Calculated properties

| Formula | Case | Theory | Remark | Result |
|---|---|---|---|---|
| slab of GaN(0001) passivated with NH2 on ¾ of its uppermost Ga atoms and NH3 on the remaining ¼, after one-for-one replacement of NH2 by Cl to a coverage of 5.7 Cl/nm² | reaction NH2(surface) + HCl(g) → Cl(surface) + NH3(g), surface unit cell of 1.05 nm² | r2SCAN+rVV10 | not checked against measurements; the polar slab has an unscreened field | average reaction energy from zero to this coverage -1.00 eV; average ΔE of reaction over the coverage range from 2.9 per nm² to the present coverage -0.84 eV |
| Ge(111):Cl (1 ML Cl on the top Ge atoms) after adsorption of 21.7 O per nm² | reaction O(g) → O(surface), surface unit cell of 1.25 nm² | RPBE//r2SCAN+rVV10 | r2SCAN+rVV10 missed its lab check on metals; a rebuilt layer, which a real surface needn't reach | average reaction energy from zero to this coverage -4.94 eV |
| initially unpassivated rhodium (100) surface with iodine adsorbed to an areal density of 10.5 atoms/nm² | reaction I(g) → I(surface), surface unit cell of 1.15 nm² | rev-vdW-DF2//r2SCAN+rVV10 | r2SCAN+rVV10 missed its lab check; a rebuilt layer, which a real surface needn't reach; r2SCAN+rVV10's magnetism here may be an artefact | average reaction energy from zero to this coverage -2.68 eV |